BaCa3I8 [R-3m, No. 166] by r²SCAN+rVV10 -> vertical distance between the top and bottom atoms of a layer 3.60 Å, single-layer strain on separation from the parent crystal -0.2 %, repeat distance per layer in the bulk 6.96 Å, nearest atom-pair distance across the interlayer gap 4.21 Å
InGaS3 [C2/m] by r²SCAN+rVV10 -> vertical distance between the top and bottom atoms of a layer 8.06 Å, repeat distance per layer in the bulk 9.91 Å, nearest atom-pair distance across the interlayer gap 3.65 Å